DFT results

| Crystal | Symmetry | Case | Method | γ_surf [J/m²] |
|---|---|---|---|---|
| IrSn2 | Fm-3m | (100) surface, ending in half a plane of Ir over 2 Sn | r²SCAN | 1.38 |
| Ba3CaSi2 | Ibam | (011) surface, ending in Si over Ba | r²SCAN | 0.55 |
| TaFeCoGa | F-43m | (100) surface, ending in half a plane of FeCo over TaGa | r²SCAN | 2.84 |
| wurtzite-stannite Cu₂CdSiSe₄ | - | (110) surface plane, CdSe termination above CuSe | r²SCAN | 0.26 |
| U3Si2C2 | I4/mmm | (101) surface, ending in Si over C | r²SCAN | 1.91 |
| barium hydroxybromide | Pnma | (100) surface plane, Br termination above O | r²SCAN | 0.42 |
| double perovskite NaNd₂IrO₆ | - | (11-3) surface plane, O termination above 2 O | r²SCAN | 1.11 |
| Ag5BiO4 | P21/c | (001) surface, ending in Ag over O | r²SCAN | 0.53 |